Simulation summary

compound  space group  system  functional  remark  result
gaseous ZnI2  -  10 Pa in 100 Pa of N2  unimolecular rate theory on r²SCAN-D4//PBE0-D3(BJ)  the same calculation in ωB97M-V missed its lab check on main-group rates  log₁₀ k_uni,tot (s⁻¹), upper bound for one-step decomposition at T = 100 °C -30.7; log₁₀ k_uni,tot (s⁻¹), upper bound for one-step decomposition at T = 200 °C -22.0; log₁₀ k_uni,tot (s⁻¹), upper bound for one-step decomposition at T = 300 °C -16.4; log₁₀ k_uni,tot (s⁻¹), upper bound for one-step decomposition at T = 400 °C -12.5
SiO2 (amorphous, 4.1 surface OH per nm²)  -  C atom (in C2H4; bonded to 2 H and C, and to O of the surface) of reacted C2H4 (inserted into a surface Si-O bond), adsorption density 0.69 nm⁻²  r²SCAN ΔSCF on r²SCAN+rVV10 geometries  its lab check passed, but had no case like this; one small patch, and a learned potential made the glass; the surface is metastable, as it has a lower form; other products may be lower  C 1s BE (vs. E_vac of the adsorbate-free surface, one-point calibration to experiment) 292.48 eV
Ti(N(CH3)2)Cp adsorbed on Si/Ti-terminated C54-TiSi2(131) (axes a < b < c)  -  -  optB88-vdW//rev-vdW-DF2  the same calculation in rev-vdW-DF2 missed its lab check  formation energy ΔE_f with respect to solid titanium and gaseous CH4, NH3 and H2 3.08 eV
amorphous In-Ga-Zn oxide (In:Ga:Zn = 2:2:1)  -  In atom (neighbours O at 2.07, 2.10, 2.13 and 2.13 Å; H at 2.27 Å; nearest metal In at 3.22 Å; 2.27 Å from the defect) at interstitial H (charge 0; as H on metal; nearest metals In at 2.3 Å, Ga at 2.3 Å, In at 2.4 Å, Ga at 2.4 Å and Ga at 2.9 Å)  HSE06 on r²SCAN geometries  a learned potential made the glass; this form is never the stable one in HSE06  l = 0 component of the spin population in the atom's PAW augmentation sphere -0.006 electrons; p-electron spin moment of the atom within its PAW sphere -0.001 electrons; d-orbital spin population in the atom's PAW sphere 0.007 electrons
Ta(N(CH3)2)N adsorbed on N-terminated ε-TaN(10-11)  -  -  rev-vdW-DF2  -  nearest surface N distance from adsorbate Ta 2.00 Å; minimum Ta-Ta bond length between adsorbate and surface 2.86 Å; nearest surface Ta distance from adsorbate N 2.10 Å; longest intra-adsorbate Ta-N bond length 2.00 Å; adsorbate C–N bond length 1.46 Å
magnesium- and tantalum-codoped wurtzite AlN, with 4.17% and 2.08% of cation sites occupied, respectively  -  zero pressure, one Al45Mg2TaN48 SQS, single-domain state  LDA  not checked against measurements  piezoelectric tensor component e33 1.77 C/m2; piezoelectric tensor component e31 -0.67 C/m2; piezoelectric tensor component e15 -0.36 C/m2; effective piezoelectric stress coefficient e31,f of a clamped film -1.28 C/m2
the aqueous oxidation of the Si-Si bond of SiF3-Si(SiH3)3 (a cluster model of silicon) by HO2⁻  -  3 further explicit waters, etchant at 1 mol/L, multistep oxidation  LC-ωPBE-D3(BJ)/SMD//B3LYP-D4  this method missed its lab check  Gibbs energy of activation at 25 °C taken as the largest increase from the reactants or any preceding minimum 53.1 kJ/mol; base-10 logarithm of the per-bond Eyring rate in s⁻¹ at 25 °C and an etchant concentration of 1 mol L⁻¹ 3.5
complex between the products Si(OH)(OSiH3)3 and CH3OC(CH3)O of the gas-phase reaction of CH3C(O)OH with Si(OCH3)(OSiH3)3  -  singlet; second reactant: a molecular model of a methoxy group; surface modeled: silica  PW6B95-D3(BJ)//ωB97X-D3(BJ)  not checked against measurements  relative enthalpy ΔH at 298 K (isolated reactants taken as zero) -52.0 kJ/mol
H2* → 2 H* on Cl-precovered Mo(110) (8.9 Cl/nm²)  -  lateral cell area: 1.12 nm²  optB88-vdW//rev-vdW-DF2  the same calculation in rev-vdW-DF2 missed its lab check on clean surfaces' barriers  activation energy from the adsorbed reactant 0.68 eV; transition-state energy relative to the gas-phase reactant 0.61 eV
InN  P63mc  pure edge threading dislocation with b = 1/3⟨11-20⟩, 1/3⟨11-20⟩ dislocation on (1-100), line parallel to [0001], energetically preferred core among those found, dipole separation 19 Å  LAK on r²SCAN geometries  the same calculation in HSE06 missed its lab check; a filled level lies in the conduction band, which a lone core would probably empty  highest occupied electronic state referenced to the bulk valence band edge (bulk E_g = 0.23 eV) 0.68 eV; lowest unoccupied state above the bulk valence band maximum, for a bulk band gap of 0.23 eV 0.83 eV
H_i at the Σ5 (210)[001] STGB in NiAl (CsCl type)  -  boundary loaded with 1.36 solute atoms per nm²  r²SCAN + Landauer transport  this method missed its lab check on pure metals' clean boundaries; may not be converged  additional specific resistance due to the solute 0.019 fΩ m²; specific resistance 0.836 fΩ m²; mean electron reflectivity 46.0 %; area-normalised Landauer conductance, G/A 0.5500 ×10¹⁵ S/m²
one Au atom on free-standing single-layer trigonal-prismatic (1H) MoS2 with one top-face S vacancy, at 6% biaxial tensile strain  -  -  HSE06+rVV10 on r²SCAN+rVV10 geometries  not checked against measurements; from below, a trap on the path costs more to leave; the highest hop lies on one face, not in the crossing; assumes that the spin changes freely; leaving the opening costs more  E_b(top→bottom) through the sheet, referenced to the landing site 2.32 eV; activation energy for passing through the sheet from below, starting from the landing site 0.33 eV